First-principles data

## BaYbPBr (R3m, #160), -3.6% axial strain in the [0001] direction
PET-OMat-S (machine-learned potential) results
remark: doubtful: it relaxed to a cell whose proportions differ from the given one's by over 8%
energy relative to the unstrained cell: 3.448 meV/atom
uniaxial stress, positive in tension: -1.085 GPa

## AlMoN2 (P-3m1)
revTPSS results
volume: 9.2 Å³/atom

## WMo3S8 (Pmm2), +3% biaxial strain in the (010) plane, other dimensions held
r²SCAN+rVV10 results
mean electron effective mass: 0.57 m_e

## Sc4InN5 (R-3m), -3% biaxial strain in the (0001) plane
DFT-PBE results
calculated smallest direct gap: 1.175 eV

## cubic CaHfO3, 9 GPa
GW (G₀W₀@LDA) results
calculated smallest direct gap: 6.216 eV

## In2PAs (P3m1, #156)
DFT-PBE results
volume: 28.0 Å³/atom

## SnSi3 (P-3m1, #164)
PET-OMAD-S (machine-learned potential) results
volume: 23.2 Å³/atom

## MnP2GeSe6, two-dimensional (2D) nanosheet
DFT-PBE results
largest spin moment on one atom: 4.147 μB